formula & symmetry & case & theory & azimuthally averaged tensile surface stress [N/m] \\
\hline
Nb3Ir intermetallic & Pm-3n, no. 223 & (100)-oriented surface, half a plane of Nb termination above Nb2Ir & DFT-r2SCAN & 3.0 \\
Y5AgTe4 & I4/m & (110) surface, ending in Te over Y & r²SCAN+rVV10 & 0.8 \\
EuRh2 & Fd-3m & (111) surface, ending in half a plane of Rh over Eu & DFT-r2SCAN & 2.6 \\
Fe1 O6 Sb2 & P4_2/mnm, no. 136 & (100)-oriented surface, 3 O termination above FeSb2 & DFT-r2SCAN & 1.1 \\